With DFT (PBEsol), we obtain for a gold-for-copper substitution (site 2 of 3) in Zn$_{4}$Cu$_{3}$Ti (space group P4/mmm) (1 in 12) a N(E) within ~0.4 eV of E$_{F}$ of 0.487 states/eV per atom.

With PBEsol+SOC, we obtain for Ni$_{6}$PdPt$_{2}$ (space group P4$_{2}$/mnm) a N(E) within ~0.4 eV of E$_{F}$ of 1.494 states/eV per atom, a largest local magnetic moment (spin contribution) of 0.692 μ_B and a magnitude of the largest atomic orbital magnetic moment of 0.118 μ_B.